Compound & Symmetry & Case & Method & Remark & Hole effective mass (harmonic mean over directions) [m_0] \\
\hline
BiInS2Te & #44 & at 1 GPa & LDA & doubtful & 2.100 \\
GeCO4 & #4 & - & PBE+D3 & - & 3.987 \\